According to ωB97M-V//ωB97X-D3(BJ), gaseous Ta(NtBu)F2 (name: (tert-butylimido)difluorotantalum) (remark: not checked against measurements) has an IE_v of 8.35 eV, an adiabatic ionisation potential (AIP) of 7.89 eV, a vertical electron affinity (VEA) of 1.41 eV, an AEA of 1.46 eV and an E(neutral) − E(anion) at the anion's equilibrium geometry of 1.53 eV. According to PBE0-D3(BJ)//ωB97X-D3(BJ), gaseous GeF4(NMe3) (name: tetrafluoro(trimethylamine)germanium) (remark: not checked against measurements) has an IE_v of 11.23 eV, an IP_ad (cation is a complex of weakly interacting fragments) of 8.32 eV, an AEA of 0.76 eV and an E(neutral) − E(anion) at the anion's equilibrium geometry of 2.70 eV.